Computed values

Nb2Hf3Ti2C7 (Imm2, #44), under 5 GPa by PBEsol → maximum distance from Ti to its first-shell neighbors 2.228 Å, relative volume change -1.740 %
AlNi2As (Pmc21, #26), -3% biaxial strain parallel to (010) by LDA → N(E) within ~0.2 eV of E_F 0.387 states/eV per atom
Mo6WC7 (Cm, #8), -2% biaxial strain parallel to (100) by PET-OMat-S (machine-learned potential) → energy relative to the unstrained structure 19.66 meV per atom, average in-plane normal stress (+ tensile, − compressive) -15.56 GPa
Pb3ZnS4 (R-3m), at 6 GPa by PBEsol → relative volume change -7.423 %